Calculated properties

the gas-phase dissociative ionization e⁻ + W(vinyl)Cl5 → WCl5 + C2H3⁺ + 2 e⁻ was studied in ωB97M-V//ωB97X-D3(BJ) (remark: not checked against measurements; far from the other functionals), where its thermochemical threshold energy at 0 K equals 9.68 eV.
Within r²SCAN-D4//ωB97X-D3(BJ), the gas-phase dissociative electron attachment e⁻ + SiMe2Cl → SiMe2 + Cl⁻ (remark: not checked against measurements) is found to have a thermochemical threshold energy at 0 K of 0.54 eV.
Within ωB97M-V//ωB97X-D3(BJ), the gas-phase dissociative ionization e⁻ + Ru(EtCp)Me(CO)2 → Ru(EtCp)(CO)2 + CH3⁺ + 2 e⁻ (remark: not checked against measurements) is found to have a thermochemical threshold energy at 0 K of 12.08 eV.
Within CCSD(T)//ωB97X-D3(BJ), the gas-phase dissociative electron attachment e⁻ + Mg(OH)(OEt) → Mg(OH) + OEt⁻ (remark: not checked against measurements) is found to have a thermochemical threshold energy at 0 K of 2.50 eV.
Within ωB97M-V//ωB97X-D3(BJ), the gas-phase dissociative ionization e⁻ + IrMeCl2 → IrMeCl + Cl⁺ + 2 e⁻ (remark: not checked against measurements; a ground state's spin is unsure) is found to have a thermochemical threshold energy at 0 K of 16.55 eV.
Within ωB97M-V//ωB97X-D3(BJ), dissociative electron capture by gaseous CCl$_{2}$I$_{2}$ to give CCl$_{2}$I + I⁻ (remark: not checked against measurements) is found to have a thermochemical threshold energy at 0 K of -1.38 eV.
the gas-phase dissociative electron attachment e⁻ + InMe(OAc) → In(OAc)⁻ + CH3 was studied in r²SCAN-D4//ωB97X-D3(BJ) (remark: not checked against measurements), where its thermochemical threshold energy at 0 K equals 0.39 eV.
the gas-phase dissociative electron attachment e⁻ + CH2ClI → CH2I⁻ + Cl was studied in ωB97M-V//ωB97X-D3(BJ) (remark: not checked against measurements), where its thermochemical threshold energy at 0 K equals 2.27 eV.
Within PBE0-D3(BJ)//ωB97X-D3(BJ), the polar dissociation of an isolated PbH$_{2}$ molecule to PbH⁺ and H⁻ by electron impact (remark: not checked against measurements) is found to have a thermochemical threshold energy at 0 K of 8.82 eV.
the gas-phase dissociative ionization e⁻ + TiCpMe2 → TiCpMe + CH3⁺ + 2 e⁻ was studied in r²SCAN-D4//ωB97X-D3(BJ) (remark: not checked against measurements), where its thermochemical threshold energy at 0 K equals 12.58 eV.
the gas-phase dissociative ionization e⁻ + ZnCl(NC4H8) → ZnCl⁺ + NC4H8 + 2 e⁻ (ligand: pyrrolidino) was studied in r²SCAN-D4//ωB97X-D3(BJ) (remark: not checked against measurements), where its thermochemical threshold energy at 0 K equals 11.70 eV.
Within B2GP-PLYP-D3(BJ)//ωB97X-D3(BJ), the gas-phase ion-pair formation e⁻ + SiH(vinyl) → Si(vinyl)⁺ + H⁻ + e⁻ (remark: not checked against measurements) is found to have a thermochemical threshold energy at 0 K of 9.39 eV.
Within r²SCAN-D4//ωB97X-D3(BJ), the gas-phase dissociative ionization e⁻ + AlH2Ph → AlH2⁺ + Ph + 2 e⁻ (remark: not checked against measurements) is found to have a thermochemical threshold energy at 0 K of 10.94 eV.
dissociative electron capture by gaseous MoCl$_{2}$Br$_{3}$ to give MoCl$_{2}$Br$_{2}$ + Br⁻ was studied in r²SCAN-D4//ωB97X-D3(BJ) (remark: not checked against measurements), where its thermochemical threshold energy at 0 K equals -1.89 eV.
the gas-phase dissociative electron attachment e⁻ + GaMe2Br → GaMeBr⁻ + CH3 was studied in ωB97M-V//ωB97X-D3(BJ) (remark: not checked against measurements), where its thermochemical threshold energy at 0 K equals 1.17 eV.
the polar dissociation of an isolated HOCO molecule to CO$_{2}$⁺ and H⁻ by electron impact (parent molecule: hydroxyformyl radical) was studied in PBE0-D3(BJ)//ωB97X-D3(BJ) (remark: not checked against measurements), where its thermochemical threshold energy at 0 K equals 13.04 eV.
Within CCSD(T)//ωB97X-D3(BJ), dissociative electron ionisation of an isolated ZrFCl$_{3}$ molecule into ZrFCl$_{2}$⁺, atomic chlorine and 2 outgoing electrons (remark: not checked against measurements) is found to have a thermochemical threshold energy at 0 K of 12.87 eV.
Within CCSD(T)//ωB97X-D3(BJ), dissociative electron attachment to gas-phase FeO$_{2}$ yielding FeO⁻ + O (remark: not checked against measurements; some of this molecule's thresholds have a large triples correction; a ground state's spin is unsure) is found to have a thermochemical threshold energy at 0 K of 2.84 eV.
Within r²SCAN-D4//ωB97X-D3(BJ), the gas-phase dissociative ionization e⁻ + InF3(SMe2) → InF3 + Me2S⁺ + 2 e⁻ (remark: not checked against measurements) is found to have a thermochemical threshold energy at 0 K of 9.74 eV.
the process e⁻ + In(SH) → In⁻ + SH (DEA, gas phase) was studied in r²SCAN-D4//ωB97X-D3(BJ) (remark: not checked against measurements; an atom's spin-orbit lowering may be too small), where its thermochemical threshold energy at 0 K equals 2.75 eV.
Within r²SCAN-D4//ωB97X-D3(BJ), the gas-phase ion-pair formation e⁻ + AlMe2(CF3) → AlMe2⁺ + CF3⁻ + e⁻ (remark: not checked against measurements) is found to have a thermochemical threshold energy at 0 K of 8.02 eV.
Within CCSD(T)//ωB97X-D3(BJ), the gas-phase dissociative ionization e⁻ + Ga(O)H → GaO + H⁺ + 2 e⁻ (remark: not checked against measurements) is found to have a thermochemical threshold energy at 0 K of 16.68 eV.
dissociative electron attachment to gas-phase TeBr$_{3}$ yielding TeBr$_{2}$⁻ + Br was studied in CCSD(T)//ωB97X-D3(BJ) (remark: not checked against measurements), where its thermochemical threshold energy at 0 K equals -1.70 eV.
the gas-phase EI fragmentation pathway Co(SiH$_{3}$)(CO) + e⁻ → [Co(SiH$_{3}$)]⁺ + CO + 2e⁻ was studied in B2GP-PLYP-D3(BJ)//ωB97X-D3(BJ) (remark: not checked against measurements), where its thermochemical threshold energy at 0 K equals 9.28 eV.